Computed values

formula & case & theory & remark & initial-state O 1s binding-energy shift (relative to its element's mean in the defect-free film) [eV] & initial-state O 1s binding-energy shift (relative to the same atom without the defect) [eV] \\
\hline
amorphous oxide of Ga and Zn in the atomic ratio 1:1 & O atom (bonded to 2 Ga; 1.59 Å from the defect) at interstitial H (charge -1; as a hydroxyl; nearest metals Zn at 2.5 Å, Ga at 2.5 Å, Zn at 2.5 Å, Ga at 2.6 Å and Ga at 3.0 Å) & r2SCAN & not checked against measurements; a learned potential made the glass; metals trap two of the electrons; includes a lasting rearrangement of the glass; without the cell's charged background, about 0.2 eV higher per unit of positive charge; with the core hole its sign may differ & -0.20 & 0.63 \\
amorphous oxide of In and Zn in the atomic ratio 2:1 & O atom (bonded to 3 In and 1 Zn; 3.95 Å from the defect) at interstitial H (charge -1; as H on metal; nearest metals In at 1.8 Å, In at 2.1 Å, In at 2.4 Å, Zn at 3.0 Å and Zn at 3.1 Å) & r2SCAN & not checked against measurements; a learned potential made the glass; usually not the lowest form at this charge; without the cell's charged background, about 0.2 eV higher per unit of positive charge; with the core hole its sign may differ & 0.60 & -0.01 \\
amorphous oxide of Ga and Zn in the atomic ratio 5:1 & O atom (bonded to 2 Ga and 1 Zn; 2.38 Å from the defect) at an O vacancy holding one H (charge -1; as H on metal; the missing O was bonded to 2 Ga and 2 Zn; nearest metals Zn at 1.6 Å, Ga at 1.8 Å, Ga at 2.1 Å, Zn at 2.2 Å and Ga at 3.2 Å) & r2SCAN & not checked against measurements; a learned potential made the glass; metals trap two of the electrons; without the cell's charged background, about 0.2 eV higher per unit of positive charge; with the core hole its sign may differ & 0.21 & -0.18 \\
amorphous Ga-Zn oxide (Ga:Zn = 1:5) & O atom (bonded to 2 Ga and 1 Zn; 2.82 Å from the defect) at an O vacancy holding one H (charge +1; as H on metal; the missing O was bonded to 1 Ga and 3 Zn; nearest metals Ga at 1.8 Å, Zn at 2.1 Å, Zn at 2.6 Å, Zn at 2.8 Å and Ga at 3.2 Å) & r2SCAN & not checked against measurements; a learned potential made the glass; without the cell's charged background, about 0.2 eV higher per unit of positive charge; with the core hole its sign may differ & 0.68 & 0.05 \\
amorphous oxide of In and Zn in the atomic ratio 1:1 & O atom (bonded to 3 In and 2 Zn; 3.52 Å from the defect) at interstitial H (charge +1; as a hydroxyl; nearest metals Zn at 2.5 Å, Zn at 2.5 Å, Zn at 2.5 Å, In at 2.7 Å and In at 2.8 Å) & r2SCAN & not checked against measurements; a learned potential made the glass; includes a lasting rearrangement of the glass; without the cell's charged background, about 0.2 eV higher per unit of positive charge; with the core hole its sign may differ & -0.06 & -0.06 \\
amorphous InGaZnO_x (In/Ga/Zn molar ratio 1/4/1) & O atom (bonded to 1 In, 1 Ga and 1 Zn; 3.54 Å from the defect) at an O vacancy holding one H (charge +1; as H on metal; the missing O was bonded to 1 In, 1 Ga and 1 Zn; nearest metals Ga at 2.1 Å, Zn at 2.1 Å, In at 2.7 Å, Ga at 2.7 Å and Zn at 3.1 Å) & r2SCAN & not checked against measurements; a learned potential made the glass; without the cell's charged background, about 0.2 eV higher per unit of positive charge; with the core hole its sign may differ & 0.10 & 0.12 \\
InGaZnO₄ (amorphous, low density, 5.53 g/cm³) & O atom (bonded to 2 Ga and 1 Zn; 2.87 Å from the defect) at interstitial H (charge +1; as a hydroxyl; nearest metals Ga at 2.3 Å, Zn at 2.3 Å, Zn at 2.7 Å, Ga at 2.8 Å and In at 3.0 Å) & r2SCAN & not checked against measurements; a learned potential made the glass; without the cell's charged background, about 0.2 eV higher per unit of positive charge; with the core hole its sign may differ & 0.33 & 0.01 \\
amorphous oxide of In and Zn in the atomic ratio 1:2 & O atom (bonded to 1 In and 3 Zn; 3.09 Å from the defect) at an O vacancy (charge 0; the missing O was bonded to 2 In and 1 Zn; nearest metals Zn at 1.6 Å, In at 1.7 Å, In at 1.8 Å, In at 3.3 Å and Zn at 3.6 Å) & r2SCAN & not checked against measurements; a learned potential made the glass; with the core hole its sign may differ & -0.11 & 0.02 \\
amorphous In-Ga oxide (In:Ga = 2:1) & O atom (bonded to 3 In and 1 Ga; 2.95 Å from the defect) at an O vacancy holding one H (charge +1; as H on metal; the missing O was bonded to 4 In; nearest metals In at 2.2 Å, In at 2.2 Å, In at 2.4 Å, In at 2.6 Å and In at 3.6 Å) & r2SCAN & not checked against measurements; a learned potential made the glass; without the cell's charged background, about 0.2 eV higher per unit of positive charge; with the core hole its sign may differ & -0.27 & 0.02 \\
amorphous InGaZnO_x (In/Ga/Zn molar ratio 2/3/1) & O atom (bonded to 2 Ga and 1 Zn; to 2 Ga without the defect; 3.92 Å from the defect) at an O vacancy (charge +2; the missing O was bonded to 2 In, 1 Ga and 1 Zn; nearest metals In at 2.0 Å, Zn at 2.0 Å, In at 2.4 Å, Ga at 2.6 Å and Ga at 3.6 Å) & r2SCAN & not checked against measurements; a learned potential made the glass; without the cell's charged background, about 0.2 eV higher per unit of positive charge; with the core hole its sign may differ & -0.23 & 0.13 \\
amorphous InGaZnO_x (In/Ga/Zn molar ratio 5/1/3) & O atom (neighbours In at 2.06 Å (which has 4 O), In at 2.21 Å (6 O), In at 2.24 Å (5 O), In at 2.25 Å (6 O); 2.52 Å from the defect) at an O vacancy (charge +2; the missing O was bonded to 3 In and 1 Zn; nearest metals Zn at 2.2 Å, In at 2.4 Å, In at 2.5 Å, In at 2.6 Å and In at 3.0 Å) & r2SCAN & not checked against measurements; a learned potential made the glass; without the cell's charged background, about 0.2 eV higher per unit of positive charge; with the core hole its sign may differ & 0.40 & 0.54 \\
amorphous Ga-Zn oxide (Ga:Zn = 1:2) & O atom (bonded to 2 Ga and 2 Zn; 3.70 Å from the defect) at an O vacancy (charge +2; the missing O was bonded to 1 Ga and 3 Zn; nearest metals Ga at 1.8 Å, Zn at 2.2 Å, Zn at 2.3 Å, Zn at 2.3 Å and Zn at 3.1 Å) & r2SCAN & not checked against measurements; a learned potential made the glass; without the cell's charged background, about 0.2 eV higher per unit of positive charge; with the core hole its sign may differ & 1.14 & 0.30 \\
amorphous InGaZnO_x (In/Ga/Zn molar ratio 2/1/2) & O atom (neighbours Ga at 1.88 Å (which has 5 O), Zn at 2.04 Å (4 O), In at 2.18 Å (4 O), In at 2.25 Å (6 O); 2.43 Å from the defect) at an O vacancy (charge +2; the missing O was bonded to 2 In and 1 Zn; nearest metals In at 1.7 Å, In at 2.4 Å, Zn at 2.8 Å, Ga at 3.1 Å and Zn at 3.5 Å) & r2SCAN & not checked against measurements; a learned potential made the glass; without the cell's charged background, about 0.2 eV higher per unit of positive charge; with the core hole its sign may differ & 0.70 & 1.20 \\
amorphous InGaZnO_x (In/Ga/Zn molar ratio 3/1/2) & O atom (bonded to 2 In and 1 Zn; 2.62 Å from the defect) at an O vacancy (charge 0; the missing O was bonded to 2 In, 1 Ga and 1 Zn; nearest metals In at 1.7 Å, Ga at 1.8 Å, In at 2.7 Å, Zn at 2.7 Å and Ga at 3.6 Å) & r2SCAN & not checked against measurements; a learned potential made the glass; with the core hole its sign may differ & -0.49 & -0.07 \\
amorphous InGaZnO_x (In/Ga/Zn molar ratio 2/1/3) & O atom (bonded to 2 Ga and 1 Zn; 3.88 Å from the defect) at interstitial H (charge -1; as H on metal; nearest metals Ga at 1.6 Å, In at 2.1 Å, In at 2.9 Å, Zn at 3.4 Å and Ga at 3.7 Å) & r2SCAN & not checked against measurements; a learned potential made the glass; usually not the lowest form at this charge; includes a lasting rearrangement of the glass; without the cell's charged background, about 0.2 eV higher per unit of positive charge; with the core hole its sign may differ & 0.24 & 0.14 \\
amorphous InGaZnO_x (In/Ga/Zn molar ratio 10/1/1) & O atom (bonded to 3 In and 1 Ga; 3.79 Å from the defect) at an O vacancy with one H 3.1 Å away (charge -1; as H on metal; the missing O was bonded to 4 In; the metals nearest to the vacant site are In at 1.7 Å, In at 1.9 Å, In at 2.2 Å, In at 3.1 Å and In at 3.7 Å) & r2SCAN & not checked against measurements; a learned potential made the glass; it may ionize in a larger cell; metals trap two of the electrons, and in HSE06 such forms are almost never as stable as charge +1; without the cell's charged background, about 0.2 eV higher per unit of positive charge; with the core hole its sign may differ & 0.02 & -0.15 \\
amorphous InGaZnO_x (In/Ga/Zn molar ratio 4/1/1) & O atom (bonded to 2 In and 2 Ga; 3.47 Å from the defect) at interstitial H (charge -1; as a hydroxyl; nearest metals In at 2.6 Å, In at 2.7 Å, In at 2.7 Å, In at 3.0 Å and In at 3.1 Å) & r2SCAN & not checked against measurements; a learned potential made the glass; it may ionize in a larger cell; metals trap two of the electrons, and in HSE06 such forms are almost never as stable as charge +1; without the cell's charged background, about 0.2 eV higher per unit of positive charge; with the core hole its sign may differ & 0.15 & 0.00 \\
amorphous InGaZnO_x (In/Ga/Zn molar ratio 3/2/1) & O atom (bonded to 2 Ga and 1 Zn; 2.74 Å from the defect) at an O vacancy (charge +2; the missing O was bonded to 1 In, 1 Ga and 1 Zn; nearest metals Ga at 2.2 Å, In at 2.5 Å, Zn at 2.6 Å, In at 3.1 Å and Ga at 3.5 Å) & r2SCAN & not checked against measurements; a learned potential made the glass; without the cell's charged background, about 0.2 eV higher per unit of positive charge; with the core hole its sign may differ & 0.52 & 0.39 \\
amorphous InGaZnO_x (In/Ga/Zn molar ratio 1/1/2) & O atom (bonded to 2 In, 1 Ga and 1 Zn; to 1 In, 1 Ga and 1 Zn without the defect; 3.30 Å from the defect) at an O vacancy (charge +2; the missing O was bonded to 1 In and 2 Ga; nearest metals Ga at 1.8 Å, In at 2.4 Å, Ga at 2.7 Å, Ga at 3.2 Å and In at 3.6 Å) & r2SCAN & not checked against measurements; a learned potential made the glass; without the cell's charged background, about 0.2 eV higher per unit of positive charge; with the core hole its sign may differ & 0.25 & 0.35 \\
Ga₂O₃ with an amorphous structure & O atom (bonded to 3 Ga; 3.64 Å from the defect) at interstitial H (charge -1; as H on metal; nearest metals Ga at 1.7 Å, Ga at 1.8 Å, Ga at 2.6 Å, Ga at 2.9 Å and Ga at 3.2 Å) & r2SCAN & not checked against measurements; a learned potential made the glass; usually not the lowest form at this charge; without the cell's charged background, about 0.2 eV higher per unit of positive charge; with the core hole its sign may differ & -0.95 & -0.33 \\
amorphous oxide of Ga and Zn in the atomic ratio 2:1 & O atom (bonded to 3 Ga; 3.24 Å from the defect) at an O vacancy holding one H (charge -1; as H on metal; the missing O was bonded to 2 Ga and 2 Zn; nearest metals Ga at 1.6 Å, Ga at 2.1 Å, Zn at 2.4 Å, Zn at 3.3 Å and Zn at 3.4 Å) & r2SCAN & not checked against measurements; a learned potential made the glass; metals trap two of the electrons; includes a lasting rearrangement of the glass; without the cell's charged background, about 0.2 eV higher per unit of positive charge; with the core hole its sign may differ & 0.47 & 0.01 \\
amorphous InGaZnO_x (In/Ga/Zn molar ratio 1/3/6) & O atom (bonded to 4 Zn; 3.71 Å from the defect) at an O vacancy (charge +2; the missing O was bonded to 2 Ga and 1 Zn; nearest metals Ga at 1.6 Å, Ga at 2.0 Å, Zn at 2.4 Å, Ga at 3.3 Å and Zn at 3.3 Å) & r2SCAN & not checked against measurements; a learned potential made the glass; includes a lasting rearrangement of the glass; without the cell's charged background, about 0.2 eV higher per unit of positive charge; with the core hole its sign may differ & 0.84 & 0.66 \\
amorphous oxide of In and Zn in the atomic ratio 5:1 & O atom (of a hydroxyl; neighbours In at 2.12 Å (which has 6 O), In at 2.24 Å (4 O), In at 2.50 Å (6 O); H at 1.003 Å; 1.0 Å from the defect) at interstitial H (charge -1; as a hydroxyl; nearest metals Zn at 2.4 Å, In at 2.6 Å, In at 2.9 Å, In at 3.0 Å and In at 3.0 Å) & r2SCAN & not checked against measurements; a learned potential made the glass; the structure isn't a minimum in HSE06; it may ionize in a larger cell; metals trap two of the electrons, and in HSE06 such forms are almost never as stable as charge +1; includes a lasting rearrangement of the glass; without the cell's charged background, about 0.2 eV higher per unit of positive charge; with the core hole its sign may differ & 0.38 & 0.61 \\
amorphous oxide of In and Ga in the atomic ratio 1:5 & O atom (bonded to 3 Ga; 2.58 Å from the defect) at interstitial H (charge -1; as H on metal; nearest metals Ga at 1.6 Å, Ga at 1.7 Å, Ga at 2.7 Å, Ga at 3.1 Å and Ga at 3.1 Å) & r2SCAN & not checked against measurements; a learned potential made the glass; usually not the lowest form at this charge; without the cell's charged background, about 0.2 eV higher per unit of positive charge; with the core hole its sign may differ & -0.86 & -0.44 \\